Calculated properties

We ran PBE0 on NaTl23Cu7MoBr48 in P-1 and found that its electronic band gap at the PBE0 level is 0.99 eV.

When the (111) surface of nickel platinum boride Ni8Pt8B in I4/mmm, #139 (slab: large) is calculated with r²SCAN, the r²SCAN adsorption energy of H2O is -0.67 eV, the r²SCAN adsorption energy of NH3 is -1.23 eV and the r²SCAN relative adsorption energy ΔΔE_ads(H2O − NH3) is 0.55 eV.

We ran r²SCAN on the Ta-W-Ir compound TaW6Ir in P4/nmm, #129 and found that its calculated density is 19.10 g cm⁻³, its formation energy with respect to competing phases is 65 meV/atom, its E_coh is 7.96 eV per atom and its total DOS at the Fermi energy is 0.55 per eV per atom.

When the magnesium cadmium oxide MgCd2O3 in P-3m1, #164 is calculated with HSE, the calculated bandgap energy is 2.08 eV.

We ran r²SCAN on SnSi23O48 in C2, #5 and found that its net magnetic moment μ is 0.00 Bohr magnetons per atom.

When PbMgO3 in R-3 (element: O) is calculated with r²SCAN, the E_f(V_O) at the surface is 1.32 eV.

When the (001) surface of CsSrRu2Rh2Ge2As2 in P-4m2, #115 (another cut) is calculated with r²SCAN, the E_surf is 0.53 J m⁻².

When the lithium copper aluminum sulfide LiCuAl2S4 in I-4, #82 is calculated with r²SCAN, the calculated density is 2.77 g cm⁻³, the formation energy with respect to competing phases is 6 meV/atom and the E_coh is 4.27 eV per atom.

When Y16ZnSi11 in P-4 is calculated with r²SCAN, the average volume per atom is 24.4 Å^3/atom.

We ran HSE on the tin telluride SnTe in Cmcm, #63 and found that its calculated minimum vertical gap between the valence and conduction bands is 0.86 eV. In the lab, SnTe (NaCl type, Fm-3m) shows a band gap of 0.18 eV (at L).

When the strontium magnesium germanide Sr5Mg24Ge18 in Cmmm, #65 is calculated with r²SCAN, the average volume per atom is 23.0 Å^3/atom.

When the calcium iron oxide Ca2Fe2O5 in P-3m1, #164 is calculated with HSE, the net magnetic moment μ is 0.00 Bohr magnetons per atom.

We ran r2SCAN+rVV10 on the iridium indium antimonide IrIn31Sb32 in C2, #5 and found that its maximum local magnetic moment is 0.46 Bohr magnetons, its μ_0M_s is 0.00 T, its abs(P(EF)) is 0.00 % and its energy gain of the FM state over the most stable alternative spin configuration is -21 meV per magnetic atom.

We ran r2SCAN+rVV10 on Cs2Sr4Te5 in P-3m1 and found that its net magnetic moment μ is 0.00 Bohr magnetons per atom.

We ran r²SCAN on the bismuth cobalt oxide Bi3Co3O11 in Pn-3, #201 and found that its formation energy per atom is -1.18 eV per atom.

We ran r²SCAN on the sodium cobalt sulfide NaCo2S2 in Pnma, #62 and found that its formation energy per atom is -0.61 eV per atom.

When the lithium magnesium hafnium nitride Li2MgHf2N4 in Pm, #6 is calculated with HSE, the calculated minimum vertical gap between the valence and conduction bands is 3.19 eV and the calculated band gap with SOC is 2.86 eV.

We ran r²SCAN on HfGe4O10 in Pbcn, #60 and found that its net magnetic moment μ is 0.00 Bohr magnetons per atom.

When the silver selenide AgSe in Cmcm, #63 is calculated with r²SCAN, the calculated density is 6.21 g cm⁻³, the formation energy with respect to competing phases is 34 meV/atom, the E_coh is 2.77 eV per atom and the total DOS at the Fermi energy is 0.33 per eV per atom.

We ran r2SCAN+rVV10 on GdMgZn2N16H32Cl8 in C2/m, #12 and found that its G-modulus is 10 GPa and its modulus of elasticity is 26 GPa.

When YPt7O15F in R3, #146 is calculated with B3LYP, the net magnetic moment μ is 0.00 Bohr magnetons per atom.

We ran r²SCAN on double perovskite Sr2CaIrO6 and found that its calculated density is 6.07 g cm⁻³, its formation energy with respect to competing phases is -42 meV/atom and its E_coh is 5.35 eV per atom.

When the (0001) surface of Ca2Hg5Cd5O10(OH)2Cl2 in R3m, #160 is calculated with r2SCAN+D3, the IE (semilocal DFT) is 8.03 eV and the electron affinity Eea calculated with a semilocal XC functional is 6.58 eV.

We ran r²SCAN on the Ni-Pb compound NiPb in P4/nmm, #129 (remark: the magnetic order is undecided) and found that its net magnetic moment μ is 0.32 Bohr magnetons per atom.

When the (103) surface of CuAl3PN5 in P-421m, #113 is calculated with r²SCAN, the ionisation energy is 4.40 eV.

When Na4Mg2Al20O33F2 in R-3m, #166 is calculated with r²SCAN, the average volume per atom is 10.8 Å^3/atom.

We ran r²SCAN on the (21-30) surface of VRu3Ir3 in P63/m and found that its E_surf is 3.10 J m⁻².

When Al5SbAs4 in I-4, #82 is calculated with r2SCAN+rVV10, the bulk modulus B0 is 73 GPa.

We ran TASK on quartz-type BPO4 and found that its calculated difference between the minimum direct gap and the fundamental gap with the TASK functional is 0.14 eV.

When CuGaGe2N4 in I-4, #82 is calculated with r²SCAN, the net magnetic moment μ is 0.00 Bohr magnetons per atom.

We ran r²SCAN on La2MgGeO6 in Fm-3m, #225 and found that its average volume per atom is 11.6 Å^3/atom.

When Mn2GeSi4O12 in P-1, #2 is calculated with r2SCAN+U+rVV10, the G-modulus is 34 GPa and the modulus of elasticity is 89 GPa.